Simulation summary

We ran DFT (LDA) on SrIn₂O₄ (strontium indate) in C2 and found that its calculated smallest direct gap is 1.361 eV. As measured, SrIn2O4 (tunnel structure, Pnma) has a band gap of 3.6 eV.

We ran DFT-r2SCAN on MgBe₃S₂Te₂ in R3m and found that its calculated smallest direct gap is 1.514 eV.

We ran PBE0-1/3+SOC on HfTi₂Pt₄Bi₄ in I-42m and found that its calculated smallest direct gap is 2.381 eV.

When CuCNSe in P6₃mc is calculated with DFT-HSE06, the calculated smallest direct gap is 3.154 eV.